orthorhombic RhMgCsF₆ (space group Imma, orthorhombic) by r²SCAN => volume 15.5 Å³/atom
tetragonal Zn₄MgCa₃ (space group P4/mmm, tetragonal) by r²SCAN => mean Bader charge (Ca) 1.28 e, mean Bader charge (Mg) 1.45 e, mean Bader charge (Zn) -1.33 e